Computed values

We ran DFT-PBEsol on rhombohedral AlZnCoBa in R3m ((11-20)-plane biaxial strain: +1.5%) and found that its density of states N(E) averaged over approximately EF ± 0.2 eV is 0.782 states/eV per atom, its mean magnitude of the group velocity on the Fermi surface is 3.184 10⁵ m/s, its E_strain is 3.198 meV/atom and its average in-plane stress (tensile positive) is 1.541 GPa. We ran r2SCAN+SOC on β-plutonium sesquioxide (+2.4% axial strain in the [11-20] direction) and found that its net magnetization is 1.9 μB per atom. We ran r2SCAN+D3(BJ) on 1T-titanium ditelluride in P-3m1 (+1% axial strain in the [11-20] direction) and found that its average strain perpendicular to the loading direction is -0.265 %. When AlGaSnBi2 in P42/mmc is calculated with hybrid DFT (HSE06), the theoretical E_gap is 0.0 eV. We ran DFT (r2SCAN) on orthorhombic Nb11Ti in Immm (at 2 GPa) and found that its cell parameter a is 4.638 Å, its unit cell dimension b is 9.314 Å, its c-axis lattice parameter is 9.832 Å, its density is 8.365 g/cm3, its ⟨dNN⟩ is 2.821 Å and its shortest Ti–X distance (X in the first shell) is 2.852 Å. We ran DFT-PBEsol on monoclinic Zr2Cu4Te5S in Cm ((001)-plane biaxial strain: +1.5%) (remark: doubtful: the gap is so narrow that the bands may be crossed or inverted) and found that its theoretical lowest direct band-gap energy E_dir is 0.224 eV. We ran HISS on tetragonal MnIr in P4/mmm ((001)-plane biaxial strain: +0.5%) and found that its density of states N(E) averaged over approximately EF ± 0.4 eV is 0.688 states/eV per atom and its maximum atom-resolved spin moment is 4.064 μ_B. We ran PBEsol+DMFT on V2Pt2Se5Te3 in P3m1 and found that its maximum long-time d-shell magnetic moment in the paramagnetic phase is 1.748 μ_B, its max. instantaneous d moment is 2.302 μ_B and its ratio of the quasiparticle effective mass to the band mass is 2.647. When monoclinic CrZr2HfC4 in C2/m (keeping the HfTi2CrC4 lattice) is calculated with PBEsol+DMFT, the theoretical E_gap is 0.0 eV. We ran hybrid DFT (HSE06) on Li4Sr4As3P in Pm (at 2 GPa) and found that its largest As–ligand distance in the first coordination shell is 3.205 Å and its (V − V0)/V0 is -4.356 %. When orthorhombic Pd3Rh in Pmmn is calculated with PBEsol+SOC (remark: doubtful: the run may have ended in a false, metastable or unconverged electronic or spin state), the density of states N(E) averaged over approximately EF ± 0.2 eV is 2.288 states/eV per atom and the maximum atom-resolved spin moment is 0.001 μ_B. We ran hybrid DFT (HSE06) on orthorhombic BiMn2Sb3 in Fmm2 (keeping the Ti2BiSb3 lattice) and found that its density of states N(E) averaged over approximately EF ± 0.2 eV is 0.371 states/eV per atom, its spin polarization near the Fermi level is -23.72 % and its maximum atom-resolved spin moment is 4.108 μ_B. We ran DFT-PBEsol on CuAu-ordered In0.5Ga0.5Sb and found that its heat of formation is -0.1 eV per atom. When rhombohedral Cd6SnS3Se4 in R3m is calculated with DFT (r2SCAN), the heat of formation is -0.6 eV per atom. We ran DFT (r2SCAN) on tetragonal Al2AuLiSe4 in I-42m (remark: doubtful) and found that its harmonic mean of the directional hole effective masses is 0.942 m_0. We ran DD-r2SCANH on tetragonal AgLuS2 in I4_1md (at 3 GPa) and found that its theoretical E_gap is 2.2 eV. When orthorhombic ordered Sn0.5Si2.5C in Pmm2 is calculated with GFN1-xTB (tight binding) (remark: doubtful: it relaxed to a cell whose proportions differ from the given one's by over 8%), the compression modulus is 134 GPa. When rhombohedral Sn7S2Se2Te3 in R-3m ((0001)-plane biaxial strain: -2.4%) is calculated with SG4, the volume is 26 A^3/atom. We ran DFT-PBEsol on monoclinic VZr5C6 in C2/m (remark: doubtful: two programs disagree under PBEsol) and found that its heat of formation is -0.8 eV per atom. When orthorhombic AgCoFeV in Pmmm is calculated with DFT-PBEsol (remark: doubtful), the net magnetization is 0.2 μB per atom. We ran DFT-PBEsol on orthorhombic AlAg6Ti in Pmm2 and found that its density of states N(E) averaged over approximately EF ± 0.2 eV is 0.488 states/eV per atom, its spin polarization near the Fermi level is 9.19 % and its maximum atom-resolved spin moment is 0.347 μ_B. We ran DFT-PBEsol on FePtNi4 in C2/m and found that its shortest Pt–X distance (X in the first shell) is 2.530 Å and its largest Pt–ligand distance in the first coordination shell is 2.553 Å. When La2Ni4ZnGa3 in P-4m2 (+2.4% uniaxial strain along [110], other dimensions held) is calculated with DFT (r2SCAN) (remark: doubtful), the E_strain is 2.856 meV/atom. When DyPtPb in F-43m (on the lattice of DyAuPb) is calculated with DFT-PBEsol, the theoretical E_gap is 0.0 eV.